* initially clean TiN(100) surface with H added to a coverage of 22.4 × 10¹⁴ cm⁻², recoil ejection of NH3 from the surface, whole NH₃ group kicked along the outward surface normal, 1 N–Ti bond to the surface, group's N atom 0.64 Å below the topmost atom, 0.71 nm² cell, 0 K: r2SCAN molecular dynamics (remark: not checked against measurements) outward kinetic energy left to the NH3 once it has escaped (estimated after a recoil of 1.227 eV) 0.07 eV, outward kinetic energy left to the NH3 once it has escaped (estimated after a recoil of 1.911 eV) 0.74 eV